With r2SCAN meta-GGA, we obtain for an O atom (bonded to 2 In and 1 Ga at 1.83 to 2.15 Å) in amorphous InGaZnO4 of low density (5.53 g/cm³) (defect-free, quenched sample 8) (remark: such values missed their lab check; a learned potential made the glass) a ¹⁷O quadrupole coupling C_Q (eQV_zz/h) of 4.36 MHz and an asymmetry parameter of the nuclear quadrupole interaction of 0.53.